Simulation summary

1. monoclinic HfO2 [P21/c], Te on O's site, charge -1, spin 1/2, on the O site with 3 Hf at a mean 2.08 Å, about C1 symmetry, nucleus: Te with 4 Hf at 2.58 to 2.91 Å and 4 O at 2.68 to 2.95 Å, part of the defect, 2.58 Å from the atom with the most spin: PBEsol on HSE06 geometries net spin on the atom (in its Voronoi cell) 0.012 electrons